Computed values

Pd3Au2In3 in P63/mcm, Pt substituting for Au, 1 in 8 by r2SCAN meta-GGA => substitution energy E_sub -0.1 eV
LaCu2BiO2Se2 in P4mm, Cd substituting for Bi, 1 in 4 by DFT-LDA (remark: doubtful: it includes the strain energy of another functional's geometry) => substitution energy E_sub 0.5 eV
ordered GeS0.25Te0.75 in Cm, No. 8, substitutional P on the Te site (PTe) (site 1 of 4), 1 in 12 by MACE-MPA-0 (machine-learned potential) => substitution energy E_sub 0.6 eV
SrBiNO5 in P1, Sn substituting for Bi, 1 in 4 by MACE-MPA-0+D3(BJ) (machine-learned potential) => substitution energy E_sub 0.1 eV
2H-tantalum(IV) sulfide, substitutional Cl on the S site (ClS), 1 in 16 by PET-MAD-S 1.6 (machine-learned potential) (remark: doubtful: it includes the strain energy of another functional's geometry) => substitution energy E_sub -0.6 eV
In2GaPAs2 in Pm, No. 6, substitutional S on the As site (SAs) (site 4 of 4), 1 in 8 by r2SCAN+rVV10 (remark: doubtful) => substitution energy E_sub -0.2 eV
Ni2Zr2Ge3 in P21/m, No. 11, substitutional Au on the Ni site (AuNi), 1 in 8 by PET-OMat-S (machine-learned potential) => substitution energy E_sub 1.1 eV
CuBS2 in I-42d, Mo substituting for Cu, 1 in 10 by r2SCAN+D3(BJ) (remark: doubtful: the run may have ended in a false, metastable or unconverged electronic or spin state) => substitution energy E_sub 3.4 eV
akimotoite (MgSiO3) in R-3, Au substituting for Si, 1 in 8 by HSE06 hybrid DFT (remark: doubtful: two programs disagree under PBEsol) => substitution energy E_sub 11.1 eV
Y6AsN2S2 in C2/m, No. 12, substitutional Ti on the Y site (TiY) (site 1 of 2), 1 in 24 by r2SCAN+D3(BJ)-ATM (remark: doubtful: it includes the strain energy of another functional's geometry) => substitution energy E_sub 1.7 eV
δ′-niobium mononitride in P63/mmc, No. 194, substitutional Ga on the Nb site (GaNb), 1 in 24 by DFT (PBEsol) => substitution energy E_sub 3.8 eV
Nb2Si3C5 in P3m1, No. 156, substitutional B on the C site (BC) (site 3 of 5), 1 in 20 by DFT (PBEsol) => substitution energy E_sub 0.9 eV
Au7Ag3Sn2 in P2/m, No. 10, substitutional In on the Sn site (InSn), 1 in 4 by OFR2 (remark: doubtful: it includes the strain energy of another functional's geometry) => substitution energy E_sub -0.3 eV
GaSiTe4 in I-4, No. 82, substitutional Ge on the Ga site (GeGa), 1 in 8 by MS-PBEl (remark: doubtful: it includes the strain energy of another functional's geometry) => substitution energy E_sub 0.3 eV
Cs2CaF4 in I4/mmm, No. 139, substitutional Rb on the Cs site (RbCs), 1 in 10 by r2SCAN+D3(BJ)-ATM+SOC (remark: doubtful: it includes the strain energy of another functional's geometry) => substitution energy E_sub 0.1 eV
La4GeAs2 in I-42d, No. 122, substitutional Pb on the Ge site (PbGe), 1 in 4 by DFT-LDA (remark: doubtful: it includes the strain energy of another functional's geometry) => substitution energy E_sub 0.5 eV